With MACE-MPA-0 (machine-learned potential), we obtain for a neutral C vacancy defect (VC) (next to 2 Ti and 4 Zr) in C<sub>2</sub>TiZr (P4/mmm, #123) (32-atom cell, from the pure elements) a defect formation energy of 0.63 eV. With GGA-PBEsol, we obtain for a neutral Cu interstitial in SnTe2 (I41/amd) (24-atom cell, Sn-rich) a defect formation energy of -0.18 eV. With TPSS, we obtain for a neutral Rb vacancy defect (VRb) in As<sub>5</sub>O<sub>9</sub>Rb<sub>3</sub> (P31m, #157) (34-atom cell, from the pure elements) (remark: doubtful: it includes the strain energy of another functional's geometry) a defect formation energy of 4.08 eV. With PBE+D3, we obtain for a neutral Cs-on-K antisite defect (CsK) in CsF<sub>4</sub>H<sub>2</sub>K (I422, #97) (under -1.5% of biaxial strain in the (001) plane, 32-atom cell, from the pure elements) (remark: doubtful: it includes the strain energy of another functional's geometry) a defect formation energy of -0.06 eV. With GGA-PBE, we obtain for neutral interstitial Cs (Cs<sub>i</sub>) in Ag<sub>2</sub>CsI<sub>3</sub> (Cmcm, #63) (24-atom cell, from the pure elements) (remark: doubtful: it includes the strain energy of another functional's geometry) a defect formation energy of 0.41 eV. Calculations on a neutral Zr vacancy in Zr2Ir (I4/mcm) (24-atom cell, Zr-rich) with DFT-LDA (remark: doubtful: it includes the strain energy of another functional's geometry) yield a defect formation energy of 3.57 eV. With SevenNet-0 (machine-learned potential), we obtain for a neutral La vacancy defect (VLa) in Al<sub>2</sub>LaO<sub>6</sub>Y (R32, #155) (40-atom cell, from the pure elements) a defect formation energy of 11.85 eV. Calculations on a neutral H interstitial (H<sub>i</sub>) in spinel cadmium indium oxide (Fd-3m, #227) (28-atom cell, from the pure elements) with AM05 (remark: doubtful: it includes the strain energy of another functional's geometry) yield a defect formation energy of 0.26 eV. With BLYP, we obtain for a neutral Sn vacancy defect (VSn) in cadmium metastannate (R32, #155) (30-atom cell, from the pure elements) (remark: doubtful: it includes the strain energy of another functional's geometry) a defect formation energy of 9.43 eV. With PET-OMat-S (machine-learned potential), we obtain for a neutral Cu-on-Ru antisite defect (CuRu) in AgCuRu (I4mm, #107) (27-atom cell, from the pure elements) a defect formation energy of -1.11 eV. With GGA-PBEsol, we obtain for a neutral Si vacancy (site 1 of 2) in HfZrSi2O8 (I-4m2) (36-atom cell, from the pure elements) (remark: doubtful: it includes the strain energy of another functional's geometry) a defect formation energy of 14.76 eV. With GGA-PBEsol, we obtain for a neutral Ga-on-In antisite defect (GaIn) in GaInO<sub>3</sub> (R32, #155) (40-atom cell, from the pure elements) a defect formation energy of -0.69 eV. With PET-OMat-S+D3(BJ) (machine-learned potential), we obtain for a neutral Li vacancy defect (VLi) (14-fold site) in H<sub>2</sub>LiN (C2, #5) (32-atom cell, from the pure elements) a defect formation energy of 3.22 eV. Calculations on a neutral O vacancy (4-fold site) in fergusonite YNbO4 (C2/c) (24-atom cell, from the pure elements) with optB86b-vdW (remark: doubtful: it includes the strain energy of another functional's geometry) yield a defect formation energy of 6.09 eV. With GGA-PBE, we obtain for a neutral O vacancy defect (VO) (2-fold site) in La<sub>2</sub>O<sub>9</sub>Si<sub>3</sub> (P6<sub>3</sub>/m, #176) (28-atom cell, from the pure elements) (remark: doubtful: it includes the strain energy of another functional's geometry) a defect formation energy of 4.72 eV. With r2SCAN+rVV10, we obtain for a neutral Te vacancy defect (VTe) (next to 1 Pd, 2 Pt and 1 Te) in PdPtTe<sub>4</sub> (P2<sub>1</sub>/c, #14) (24-atom cell, from the pure elements) (remark: doubtful) a defect formation energy of 1.63 eV. Calculations on a neutral Zn vacancy (site 2 of 3) in Mg3Zn3Se5O (R3) (24-atom cell, from the pure elements) with PBE+D3 (remark: doubtful: it includes the strain energy of another functional's geometry) yield a defect formation energy of 3.17 eV. With DFT-LDA, we obtain for a neutral S vacancy defect (VS) in Be<sub>4</sub>SSe<sub>3</sub> (P-43m, #215) (64-atom cell, from the pure elements) (remark: doubtful: it includes the strain energy of another functional's geometry) a defect formation energy of 5.61 eV. Calculations on a neutral Al vacancy defect (VAl) (site 1 of 3) in Al<sub>3</sub>InO<sub>6</sub> (Cm, #8) (30-atom cell, from the pure elements) with r²SCAN (remark: doubtful: it includes the strain energy of another functional's geometry) yield a defect formation energy of 12.11 eV. With BLYP+D3, we obtain for neutral interstitial Al (Al<sub>i</sub>) in layered hexagonal aluminium nitride (48-atom cell, N-rich) (remark: doubtful: it includes the strain energy of another functional's geometry) a defect formation energy of 15.99 eV. Calculations on a neutral Cu-on-Th antisite defect (CuTh) in CuTh<sub>2</sub> (I4/mcm, #140) (24-atom cell, Th-rich) with PET-OMat-S (machine-learned potential) yield a defect formation energy of 1.26 eV. With optB86b-vdW, we obtain for neutral interstitial Cd (Cd<sub>i</sub>) in defect chalcopyrite cadmium aluminum selenide (I-4, #82) (35-atom cell, from the pure elements) (remark: doubtful: it includes the strain energy of another functional's geometry) a defect formation energy of 2.86 eV. With PET-OMat-S+D3(BJ) (machine-learned potential), we obtain for a neutral Sc vacancy defect (VSc) in AlCu<sub>2</sub>O<sub>4</sub>Sc (P2/m, #10) (32-atom cell, from the pure elements) a defect formation energy of 9.88 eV. Calculations on neutral interstitial In (In<sub>i</sub>) in zinc blende indium monoarsenide (32-atom cell, In-rich) with PET-OMat-S+D3(BJ) (machine-learned potential) yield a defect formation energy of 2.12 eV.